Simulation summary

Q: What does r2SCAN+rVV10 give for a vacuum-separated Hf0.5Zr0.5O2 (001) slab containing 6 cation planes and constructed from the antipolar orthorhombic structure (space group Pbca) (2 O replaced (2 F for each) per 53 Å² surface cell per side, layer-by-layer Hf/Zr ordering, indices of the 10.0 × 5.2 × 5.1 Å bulk cell) (remark: the same calculation in HSE06 missed its lab check; the k-mesh can miss a band edge)?
A: The ionisation energy I from bulk Ev (mean of top and bottom faces) is 8.48 eV.